Simulation summary

Q: What does GGA-PBEsol give for the band of the bend of OH bonded to Hf and Si (the higher in wavenumber of 2 such; one mode per cell) at the reacting site before the step Hf-O-H* + SiMe3(NMe2) → Hf-O-SiMe3* + HNMe2 (earlier: HfCl4 binds at O-H and loses Cl as HCl, then H2O replaces the grafted group's Cl with OH, releasing HCl (three times)) on (101)-oriented alpha-cristobalite SiO2 with 4.9 Q3 Si-OH surface sites per nm² (cell area 1.6 nm²) (remark: such values missed their lab check in r2SCAN+rVV10)?
A: The wave number (harmonic) is 954 cm⁻¹.